DFT results

Crystal, Space group, System, Method, Remark, Result
Ba2Sr3Ca(BO3)4, P2/m, -, HSE06, -, total magnetic moment per atom 0.00 Bohr magnetons per atom
ScMg₂, P-3m1, H in an interstitial position, r2SCAN, -, difference in total cell magnetic moment (with minus without one interstitial H atom) -1.27 Bohr magnetons
Sc₂Nb₂AlC₂Cl, P-6m2, -, r2SCAN, -, calculated density 5.06 g cm⁻³; E_compound − E_competing phases 36 meV atom⁻¹; cohesive energy (E_coh) 6.11 eV/atom; DOS(E_F) 0.19 per eV per atom
Li₂CdSi₂Te₂Se₄, Fdd2, -, r2SCANh, -, E_form -0.74 eV/atom
Mo₁₆Ru₁₉Ir₁₈Zn₂₇, Amm2, -, r2SCAN, -, mean atomic volume 14.1 Å³ per atom
CuZn2GaTe4, P2221, -, r2SCAN, -, mean atomic volume 27.9 Å³ per atom
vanadium monoxide (VO), Pmmn, "(101) surface plane, on: cation", r2SCAN+U, -, "E_ads (CO, metal/metalloid ion site) -1.21 eV; E_ads (H₂O, metal/metalloid ion site) -0.69 eV; E_ads(CO) − E_ads(H₂O) on a metal or metalloid ion -0.52 eV"
Ca₄VO₅, I4/m, -, r2SCAN+U, -, total magnetic moment per atom 0.00 Bohr magnetons per atom
ordered Cs₀.₅Na₀.₅Sr₃Nb₈O₁₆, Pm, NSP calculation, r2SCAN, -, calculated density 5.71 g cm⁻³; cohesive energy (E_coh) 6.48 eV/atom; DOS(E_F) 0.077 per eV per atom
Re₁₆Al₁₆Si₁₅As, P4mm, -, r2SCAN, -, total magnetic moment per atom 0.00 Bohr magnetons per atom
CaPd₉Hg₂, Fmmm, -, r2SCAN, -, calculated density 11.78 g cm⁻³; E_compound − E_competing phases 29 meV atom⁻¹; cohesive energy (E_coh) 3.60 eV/atom; DOS(E_F) 0.47 per eV per atom
YSc3Pt4Sb4, P-43m, -, r2SCAN+rVV10, -, total magnetic moment per atom 0.00 Bohr magnetons per atom
Ta₈Sn₃N₄, P-3, -, r2SCAN, -, total magnetic moment per atom 0.00 Bohr magnetons per atom
Cu₆HfWTe₄Se₄, F-43m, -, r2SCAN, -, mean atomic volume 24.6 Å³ per atom
MnNi₃N, Pm-3m, -, r2SCAN, -, E_form -0.14 eV/atom
ordered ZrCuGe₀.₅Si₀.₅, Cmcm, -, r2SCAN, -, mean atomic volume 16.0 Å³ per atom
Y2BiGaO7, Imma, -, HSE06, -, theoretical E_gap 2.35 eV
La₂Ga₄O₉, Pnma, -, r2SCANh, -, total magnetic moment per atom 0.00 Bohr magnetons per atom
Ba₃Nb₆Si₄O₂₆, P31m, -, HSE06, -, theoretical E_gap 4.34 eV
Ca₄ScIr₂ICl, I4/mcm, -, r2SCAN, -, theoretical E_gap 0.00 eV
ordered KTa₀.₅Nb₀.₅Te₂, P-6m2, -, "the study of doping limits (r2SCAN+rVV10, against HSE06's band edges)", -, p-type doping limit above the VBM -1.43 eV; n-type doping limit below the CBM 1.59 eV
Ra3Ge2Si2Se, I4cm, -, r2SCAN+rVV10, -, total magnetic moment per atom 0.00 Bohr magnetons per atom
Ca3CuAsSe2, P63/mmc, -, r2SCAN+rVV10, -, calculated density 4.28 g cm⁻³; E_compound − E_competing phases 4 meV atom⁻¹; cohesive energy (E_coh) 4.49 eV/atom
Ti4SiC2, Cmcm, -, r2SCAN, -, total magnetic moment per atom 0.00 Bohr magnetons per atom
LaPd6ThSe4S4, P23, -, r2SCAN, -, calculated density 7.29 g cm⁻³; E_compound − E_competing phases 39 meV atom⁻¹; cohesive energy (E_coh) 4.56 eV/atom; DOS(E_F) 0.23 per eV per atom
Zr₅Al₁₃Ge₂, I-4, -, r2SCAN, -, total magnetic moment per atom 0.00 Bohr magnetons per atom
Gd₇ScSi₆O₂₄, R3, -, r2SCAN, -, modulus of elasticity in shear 60 GPa; tensile modulus 151 GPa
Cs₂MnSe₂, P4₂/m, -, HSE06, -, theoretical E_gap 2.65 eV
B20 CoGe, P213, -, r2SCAN, the magnetic order is undecided, maximum on-site magnetic moment 0.50 Bohr magnetons; saturation magnetization 0.00 T; abs(P(E_F)) 0.00 %; FM stabilisation energy against the most favourable competing order -3 meV per magnetic atom
Chevrel-phase MgMo₃Se₄, P-1, -, r2SCAN, -, calculated density 6.38 g cm⁻³; E_compound − E_competing phases 18 meV atom⁻¹; cohesive energy (E_coh) 4.36 eV/atom
Ba₃Si₆O₁₂N₂, P-3, -, r2SCAN0, -, E_form -3.00 eV/atom
MgGa₂N₂, P6₃/mmc, -, HSE06, -, theoretical E_gap 2.41 eV